Calculations on manganese(II) nitride [I4/mmm, No. 139] (-1% isotropic strain within the (001) plane) with PET-OMat-S (machine-learned potential) (remark: not the ground state) yield an energy relative to the unstrained cell of 2.094 meV/atom and a mean in-plane stress, positive in tension of -3.761 GPa. With DFT (r2SCAN), we obtain for In4AsSb3 [I-42m, No. 121] (at the lattice parameters of Ga4AsSb3) a mean distance to the nearest neighbour of 2.548 Å and a mean distance from the In site to its 4 nearest neighbours of 2.607 Å. With SevenNet-0 (machine-learned potential), we obtain for ZnY2SnN4 [I-42m] a volume of 16.4 Å³/atom. With HSE12s, we obtain for Hf3Pd2Al3 [P-62m, No. 189] a density of states within about 0.2 eV of the Fermi level of 0.461 states/eV per atom. With HISS, we obtain for Mn2V3AlS8 [R-3m, No. 166] a magnetic moment of 0.29 μB/atom. With SevenNet-0 (machine-learned potential), we obtain for CuO [R3m] (+0.8% biaxial strain in the (0001) plane) an energy relative to the unstrained cell of 0.554 meV/atom and a mean in-plane stress, positive in tension of 0.965 GPa. Calculations on K4NiP2 [R-3m] with PET-OMat-S (machine-learned potential) (remark: not the ground state) yield a formation energy of -0.27 eV/atom. With optB88-vdW, we obtain for Ca2Rh [Pnma, No. 62] a formation energy of -0.48 eV/atom.